First-principles data

r2SCAN shifted to the HSE06 gap gives Cu3RhO6 (space group R3) a static refractive index n(0) of 4.72, a high-frequency dielectric constant ε∞ of 22.3, an index of refraction n for 589 nm light of 3.61, a long-wavelength birefringence of 0.172, an optical birefringence at 589 nm of 0.768 and an absorption threshold for vertical transitions at α = 1 μm⁻¹ of 1.24 eV.